Calculated properties

amorphous ternary oxide containing gallium and zinc in a mole ratio of 1 to 5, O atom (bonded to 1 Ga and 3 Zn; 2.87 Å from the defect) at an O vacancy holding two H (charge 0; as two H on metals; the missing O was bonded to 2 Ga and 1 Zn; nearest metals Ga at 1.7 Å, Zn at 1.9 Å, Ga at 2.9 Å, Zn at 3.4 Å and Zn at 3.6 Å) by LAK on r²SCAN geometries (remark: such values missed their lab check; a learned potential made the glass; includes a lasting rearrangement of the glass) => ¹⁷O C_Q 1.62 MHz
La- and Ta-codoped o-HfO2 (Pca2₁), La at 6.25% and Ta at 6.25% of the cation sublattice, stress-free, one quasi-random Hf28La2Ta2O64 cell, uniform polarization reversal through the tetragonal structure by HSE06 on r²SCAN+rVV10 geometries => computed band-gap energy (at the transition state) 5.5 eV
tetragonal HfSiO4 (#141), H interstitial defect, charge -1, C2h symmetry by PBEsol at r²SCAN's lattice => mean H–Si distance (defect H to 2 Si neighbours) 1.611 Å
Zr solute at the (10-11)[1-210] symmetrical tilt grain boundary in hcp Ru, one solute atom per 0.66 nm² by DFT (r2SCAN) (remark: not checked against measurements) => FS segregation energy with the solute in its most stable site on either fracture surface, substitutional site in bulk Ru as zero (negative = bound) -1.59 eV
surface reaction CH2CHC(ads) → CHCHC(ads) + H(ads) on C49-TiSi2(021) with Si termination (lattice parameters a < c < b) by rev-vdW-DF2 (remark: this method missed its lab check) => forward activation barrier from the adsorbed reactant 0.91 eV
ZnInGaO4 (R3m), Ge on Ga's site, ordered model, charge +1, no free-carrier scattering, 1e20 defects/cm³, averaged over directions by HSE06 (partly with r²SCAN force constants) + T-matrix and Boltzmann transport (remark: the same calculation in r2SCAN missed its lab check on dopants that give free carriers; the defect's scattering is probably a little low; the real, disordered material conducts heat much less well; probably a little high, from the phonon mesh) => relative reduction in κ_ph (300 K) 2.0 %, additional thermal resistivity at room temperature 0.82 m K/kW
bixbyite In2O3, substitutional P impurity at the O site, net spin 1 μB at charge +2 and 0 μB at charge +1 by HISS (remark: it has rearranged away from the named sites; one charge is never the lowest (negative U); this method missed its lab check) => transition level ε(+1/+2) measured from the VBM 2.03 eV, transition level ε(+1/+2) measured down from the CBM 1.52 eV
surface reaction Al(CH3CH(CH2)CH3)2(Me-amd)(ads) → Al(CH3CH(CH2)CH3)(Me-amd)(ads) + CH3CH(CH2)CH3(ads) on Al/Ni-terminated NiAl(110), Me-amd: N,N'-dimethylacetamidinate by r²SCAN+rVV10//rev-vdW-DF2 (remark: the same calculation in rev-vdW-DF2 missed its lab check) => forward activation barrier from the adsorbed reactant 0.27 eV, apparent activation energy relative to the gas-phase reactant -1.40 eV
bilayer BN (0° twist, sliding from Ab Bc to Ab Ca), at +4% biaxial strain, sites lettered from the bottom, anions in capitals by rev-vdW-DF2 (remark: not checked against measurements) => in-plane lattice constant held at that of the equally strained single layer 2.609 Å, change in electrostatic potential difference across the slab (vacuum above minus vacuum below) -326.3 mV, out-of-plane 2D switchable polarisation (magnitude of ΔP_z/2) 1.445 pC/m, monolayer C11^2D 221.4 N/m, monolayer C12^2D 25.2 N/m
SiHMe3 adsorbed on hydroxylated monoclinic HfO2(-111), with 2.3 terminal OH, 2.3 bridging OH and 2.3 H2O per nm², coverage 0.76 per nm², intact by ωB97M-V//r²SCAN+rVV10 (remark: not checked against measurements) => E_slab+ads − E_slab − E_ads,free -0.70 eV
fourth transition state in the aqueous cleavage of the Si-N bond of Si(NH2)3-NHCH3 (a cluster model of SiCN) by HF with H3O⁺, 3 further explicit waters, etchant at 1 mol/L, its parts already together, associative path; at this point: Si-F forms by ωB97M-V/SMD//B3LYP-D4 => WBI of the Si–N bond to the leaving group 0.51, central Si atomic charge (IAO) 1.73 e, IAO partial charge of the leaving nitrogen atom -0.63 e, Si-F Wiberg bond order (forming bond) 0.15
gas-phase dissociative electron attachment e⁻ + S(OMe)2 → S(OMe) + OCH3⁻ by PBE0-D3(BJ)//ωB97X-D3(BJ) (remark: not checked against measurements) => 0 K thermochemical threshold energy 1.19 eV
Si(100)-(2×1), with one OH and one H on each dimer, and every OH on the same side of the row, gain peak (mostly the bend of OH bonded to Si) in the infrared difference spectrum (after less before, reacting groups only, field normal to the surface, 20 cm-1 line width) of the step O-H* + Hf(NEtMe)4 → O-Hf(NEtMe)3* + HNEtMe, 1.2 nm² cell by r²SCAN+rVV10 (remark: the product may have lower forms) => ω_harm 1091 1/cm
intermediate in the aqueous cleavage of the Si-C bond of Si(OH)3-CH2CH2SiH3 (a cluster model of SiC or SiCO) by acid hydrolysis with H3O⁺, 3 further explicit waters, etchant at 1 mol/L, dissociative path; at this point: with the bond broken and nothing in its place by ωB97M-V/SMD//B3LYP-D4 => central Si atomic charge (IAO) 1.92 e, IAO partial charge of the leaving carbon atom -0.47 e
clean Si0.25Ge0.75(001)-2×1, band of the umbrella of GeH3 bonded to Si (one mode per cell) at the reacting site after the step GeH4(g) → GeH3* + H* (at the two atoms of one dimer (bare Si and bare Si)), 2.5 nm² cell by r²SCAN+rVV10 (remark: not checked against measurements; this method's intensities are noisy on Si and Ge, and weak ones by twofold or more; the product may have lower forms) => infrared intensity per cell for polarization perpendicular to the surface 89 km/mol
Y2BiO2 (I4/mmm), r2SCAN structure by HSE06 + Boltzmann transport with a constant mean free path (remark: not checked against measurements) => three-axis-averaged transverse orbital Δρ/ρ(0) at Bℓ = 100 T nm (ℓ the mean free path) 0.50 %, three-axis-averaged transverse orbital Δρ/ρ(0) at Bℓ = 1000 T nm (ℓ the mean free path) 21 %, ordinary (orbital) longitudinal magnetoresistance averaged over three axes at a field–mean-free-path product of 100 T nm 0.19 %, ordinary (orbital) longitudinal magnetoresistance averaged over three axes at a field–mean-free-path product of 1000 T nm 5.2 %
slab model of the monoclinic Hf0.5Zr0.5O2 (010) surface (P21/c, free-standing, 6 cation layers), Hf and Zr in alternate planes, 2×1 cell, bare by r²SCAN+rVV10 (remark: not checked against measurements) => magnitude of the cation off-centring relative to the anions, parallel to the surface, at the centre of the film 0.050 Å, magnitude of the cation off-centring relative to the anions, perpendicular to the surface, at the centre of the film 0.006 Å
gas-phase proton-transfer reaction MoO2F2 + HCl → MoO2ClF + HF by transition-state theory with Eckart tunneling on CCSD(T)//ωB97X-D3(BJ) (remark: the same calculation in ωB97M-V missed its lab check on rates; its basis overbinds saddles with such heavy atoms, so the barrier is probably too low) => log10 k at 100 °C (high-pressure limit, k in cm³ molecule⁻¹ s⁻¹) -18.2, log10 k at 200 °C (high-pressure limit, k in cm³ molecule⁻¹ s⁻¹) -17.1, log10 k at 300 °C (high-pressure limit, k in cm³ molecule⁻¹ s⁻¹) -16.4, log10 k at 400 °C (high-pressure limit, k in cm³ molecule⁻¹ s⁻¹) -15.9
wurtzite ZnO, substitutional C impurity at the O site, in its lowest form at each charge by DD-r²SCAN (remark: not checked against measurements) => lowest of the three principal elastic dipole components, charge -1, Fermi level pinned to the VBM (positive = lattice dilation) 0.1 eV, intermediate principal component of the defect elastic dipole in charge state -1, Fermi energy at the valence-band maximum, positive for a defect that expands the host 4.0 eV, highest principal component of the elastic dipole tensor, P_max (charge state -1, Fermi level at the valence band maximum, positive for expansion of the host) 4.1 eV
gas-phase reaction Cu2Cl2 → 2 CuCl by ωB97M-V//PBE0-D3(BJ) (remark: not checked against measurements) => dissociation enthalpy (T = 298 K) 207.2 kJ mol⁻¹
an isolated pair of neutral Ni and Ta atoms, lowest electronic state found, head-on collision, by centre-of-mass energy by scalar-relativistic CCSD(T) (remark: not checked against measurements; lacks spin-orbit coupling, which matters here; less sure, as one determinant describes the pair poorly) => distance of closest approach r_0 at E = 30 eV 1.275 Å, distance of closest approach r_0 at E = 100 eV 1.052 Å
4H-SiC (#186), substitutional Cu impurity at the Si site, 4H polytype, charge -1, spin 1, on the hexagonal site of Si, about C3v symmetry, nucleus: Si with 4 C at 1.85 to 1.90 Å, 3.06 Å from the atom with the most spin, mean of 6 alike by r²SCAN on HSE06 geometries (remark: not fully relaxed; the isotropic part lacks core polarization) => isotropic part of the ²⁹Si hyperfine tensor 4.93 MHz, ²⁹Si dipolar hyperfine coupling T (A∥ = a_iso + 2T) -0.62 MHz
the gas-phase dissociative ionization e⁻ + Bi(NH2) → Bi⁺ + NH2 + 2 e⁻ by B2GP-PLYP-D3(BJ)//ωB97X-D3(BJ) (remark: not checked against measurements; an atom's spin-orbit lowering may be too small) => 0 K thermochemical threshold energy 9.25 eV
ZB GaN containing 8.33% erbium (cation basis), stress-free, one quasi-random Ga44Er4N48 cell by r²SCAN+rVV10 (remark: not checked against measurements) => relative energy (wurtzite phase = 0) 24.8 meV per formula unit
amorphous SiO2 with 4.1 Si-CH3 per nm², C atom (in C11H20O2; bonded to 3 H and C; one of 6 alike) of reacted 2,2,6,6-tetramethyl-3,5-heptanedione (enol) (turned into C12H23O2 (with CH3 from the slab, on Si)), coverage 0.34 per nm² by r²SCAN ΔSCF on r²SCAN+rVV10 geometries (remark: its lab check passed, but had no case like this; one small patch, and a learned potential made the glass; other products may be lower) => C 1s core-level binding energy (CLBE, from the surface's pre-adsorption vacuum level, aligned to one measured peak) 289.29 eV
the reaction CH3CH2CH2* → CH3CH2CH* + H* on Si-terminated IrSi(011) (axes b < a < c) by r²SCAN+rVV10//rev-vdW-DF2 (remark: not checked against measurements) => surface reaction energy ΔE, each adsorbate in its own cell 0.32 eV
inward hopping of H at the Cu (111) facet, the most weakly bound atom of an adsorbed layer of 9.9 H atoms/nm² (5 per cell), with the others left on the surface, from its most stable site up to 2.15 Å deep to that 2.15 to 4.3 Å deep by RPBE on rescaled rev-vdW-DF2 geometries (remark: not checked against measurements) => overall energy barrier without zero-point correction 0.31 eV
gas-phase dissociation InH(NEt2) → InH + NEt2 by CCSD(T)//ωB97X-D3(BJ) (remark: not checked against measurements) => bond dissociation energy D_0 1.10 eV
otherwise clean GaN(10-10) surface, reaction N2H4(g) + H* → N2H3* + H2(g) (exchange with a surface group; the molecule's H atom bonds to the surface group's H atom, and the rest of the molecule stays on the surface) at a surface Ga atom, 1.32 nm² cell by rev-vdW-DF2//r²SCAN+rVV10 (remark: not checked against measurements) => adsorption energy of the reactant before it reacts (negative values mean binding) -2.02 eV, energy of reaction between isolated reactants and isolated products -1.13 eV, reaction energy from separated reactants to adsorbed products, before desorption -1.23 eV, energy required to desorb the gaseous product 0.11 eV
ZB InP, Cu interstitial defect, charge +1, no free-carrier scattering, 1e20 defects/cm³ by HSE06 (partly with r²SCAN force constants) + T-matrix and Boltzmann transport (remark: the same calculation in r2SCAN missed its lab check on dopants that give free carriers; the defect's scattering is probably a little low; rough, as it relaxed to another structure than r2SCAN's; that move may be an artifact of one k-point) => lattice thermal conductivity at room temperature with a boundary scattering length of 20 nm 3.92 W m-1 K-1, lattice thermal conductivity at room temperature with a boundary scattering length of 100 nm 8.68 W m-1 K-1, lattice thermal conductivity at room temperature with a boundary scattering length of 1000 nm 16.9 W m-1 K-1
Co(CO)3 adsorbate on CoSi2(111), Si-terminated by r²SCAN+rVV10//rev-vdW-DF2 (remark: the same calculation in rev-vdW-DF2 missed its lab check; some starts fell apart, so it may be short-lived) => reaction energy to form it from solid cobalt and gaseous CH4, H2O and H2 5.37 eV
thermal ALD of NiSi on Ni/Si-terminated NiSi(111) from NiCp(NO), then Si2Cl6, then H2, doses: 10 Pa for 2 s then 100 Pa for 10 s then 100 Pa for 10 s, with 5 s purges by a mean-field microkinetic model on rev-vdW-DF2 (worse than guessing on published processes) (remark: this model missed its lab check; the model has no sink for the precursor's carbon, so any that stays limits growth; saturation is unsure, as dense layers rebuild the surface; no growth of NiSi, with solid Si3N4 favoured; that may be false, as this functional puts deposition too far uphill; not yet steady) => net areal density of Ni atoms added per cycle at 100 °C 0.0057 atoms/nm², net areal density of Si atoms added per cycle at 100 °C 0.00 atoms/nm²